In experiments on BaSO4 (Pnma), the cohesive energy is 2929 kJ/mol (298.15 K, enthalpy of atomisation at 298 K). Within diffusion Monte Carlo on cohesion (with LDA's fixed nodes), BaSO4 (P4/nmm) is found to have an atomisation energy per atom calculated with diffusion QMC of 5.01 eV atom⁻¹.